Simulation summary

reaction Zr(N(CH3)2)3(Cp)* + H* → Zr(N(CH3)2)2(Cp)* + HN(CH3)2* on Si-terminated ZrSi2(021) (axes c < a < b)
functional: rev-vdW-DF2
remark: the saddle is only one stage's, and another may be higher; DFT didn't follow the whole path
Zr-N distance in the transition state (breaking bond): 3.16 Å
N-H distance in the transition state (forming bond): 1.04 Å
magnitude of the transition state's imaginary frequency (rigid slab): 78 cm-1
net Bader charge on the adsorbate in the transition state: -0.05 e
zero-point correction to the forward barrier: 0.18 eV